DFT results

Within MACE-MPA-0+D3(BJ) (machine-learned potential), BiInSb2Se6 [Cm] (remark: without LO-TO splitting) is found to have a maximum zone-center phonon frequency (no LO-TO splitting) of 207 cm-1. Within MACE-MPA-0 (machine-learned potential), AuSn2Bi [R3m] (remark: without LO-TO splitting) is found to have a maximum zone-center phonon frequency (no LO-TO splitting) of 112 cm-1. Within DFT (PBEsol), MgHfNiZn [F-43m] (remark: without LO-TO splitting) is found to have a maximum zone-center phonon frequency (no LO-TO splitting) of 284 cm-1. ScInO [R-3m] was studied in DFT (PBEsol) (remark: without LO-TO splitting), where its maximum zone-center phonon frequency (no LO-TO splitting) equals 504 cm-1. Within DFT (PBEsol), Co4Pt3 [I4/mmm] (remark: without LO-TO splitting) is found to have a maximum zone-center phonon frequency (no LO-TO splitting) of 276 cm-1. Within MACE-MPA-0 (machine-learned potential), BaScAuS3 [P21/m] (remark: without LO-TO splitting) is found to have a maximum zone-center phonon frequency (no LO-TO splitting) of 284 cm-1. Within DFT (PBEsol), ordered Cd0.8Hg0.2S0.6Te0.4 [Cm] (remark: without LO-TO splitting) is found to have a maximum zone-center phonon frequency (no LO-TO splitting) of 278 cm-1. Within DFT (PBEsol), CrRh2 [I41/amd] (remark: without LO-TO splitting) is found to have a maximum zone-center phonon frequency (no LO-TO splitting) of 262 cm-1. Ag2AlBO4 [I-4] was studied in DFT (PBEsol) (remark: without LO-TO splitting), where its maximum zone-center phonon frequency (no LO-TO splitting) equals 893 cm-1.